First-principles data

We ran r2SCAN meta-GGA on Cdᵢ migration in WSi₂ in I4/mmm and found that its Cd magnetic moment in the lowest-energy configuration is 0 Bohr magnetons, its ground-state relaxation volume is 26.7 Å3, its d_min(Cd-Si) in the lowest-energy configuration is 2.51 Å and its d_min(Cd-W) in the lowest-energy configuration is 2.70 Å.